Calculated properties

| compound | space group | theory | remark | result |
|---|---|---|---|---|
| Cu2RhBa | R3m, no. 160 | r²SCAN | - | states at the Fermi level 0.45 per eV per atom |
| Hf2CBrCl | P3m1, no. 156 | r2SCAN+rVV10 | - | volume 19 Å³/atom |
| CoSrF4 | I4_1/a, no. 88 | r2SCAN+U shifted to the HSE06 gap | - | onset of direct absorption at 1 per μm 5.67 eV; calculated onset above band gap 0.01 eV; onset of direct absorption at 10 per μm 8.25 eV; direct absorption at 589 nm 0.00 per μm; efficiency of an ideal solar cell 0.5 μm thick by direct absorption 0.0 % |
| ErHP4O12 | P21/c | HSE | 4f levels left out | calculated band gap 7.7 eV |
| PdK2RbF6 | P2_1/c, no. 14 | r2SCAN shifted to the HSE06 gap | - | refractive index at long wavelengths 1.51; electronic permittivity 2.28; refractive index at 589 nm 1.53; birefringence at long wavelengths 0.026; birefringence at 589 nm 0.025; Abbe number 35 |
| Ru2PdO6 | P321, no. 150 | HSE | - | calculated least direct gap 0.95 eV |
| Ga2In3Mg2 | P-1, no. 2 | r²SCAN | - | colour CIELAB (L*) 91; colour CIELAB (a*) 0.00; colour CIELAB (b*) -1; colour CIELAB (C*) 1 |
| In4MnPbS8 | R3m, no. 160 | r²SCAN | - | states at the Fermi level per eV per atom of its element (Pb 6s) 0.17; states at the Fermi level per eV per atom of its element (Pb 6p) 0.025; states at the Fermi level per eV per atom of its element (Mn 3d) 0.14; states at the Fermi level per eV per atom of its element (In 5s) 0.035; states at the Fermi level per eV per atom of its element (In 5p) 0.011; states at the Fermi level per eV per atom of its element (S 3p) 0.11 |
| IrRuSc4 | P4/mmm, no. 123 | r²SCAN | - | width of hyperbolic range 0.00 eV; mean interband ε2 from 800 to 2500 nm 30 |
| C6H16Br4N2Pb | P2_1/c, no. 14 | r2SCAN+rVV10 | - | hole density of states mass 1.2 m_e; effective density of valence states at 300 K 3.2e+19 per cm³; distance to the next valence band 0.70 eV |
| Sn4Rh2Sr | Pnma, no. 62 | r²SCAN | - | mean Bader charge (Sr) 1.30 e; mean Bader charge (Rh) -1.02 e; mean Bader charge (Sn) 0.19 e |
| Sc2Mg3Ag2Au | P-4m2 | r²SCAN | - | states at the Fermi level per eV per atom of its element (Sc 3d) 1.21; states at the Fermi level per eV per atom of its element (Ag 4d) 0.050; states at the Fermi level per eV per atom of its element (Au 5d) 0.077 |
| AcLiOI2 | P4/nmm, no. 129 | r2SCAN + SOC | - | valence spin splitting 0.00 meV; valence spin splitting coefficient α 0.00 eV Å; conduction spin splitting 0.00 meV; conduction spin splitting coefficient α 0.00 eV Å |
| Ho(NO3)3 | P21/c | r2SCAN+rVV10 | - | electron mass (along b) 2.5 m_e; electron mass (at 2° from c) 3.3 m_e; electron mass (at 2° from the normal to the bc plane) 18 m_e |
| SnZn5Nd2 | Cmcm, no. 63 | r²SCAN | - | width of hyperbolic range 0.00 eV; mean interband ε2 from 800 to 2500 nm 36 |
| In3CoMg2 | P6_3/mmc, no. 194 | r²SCAN | - | nearest neighbours (Co–In) 2.69 Å; nearest neighbours (Mg–In) 3.09 Å |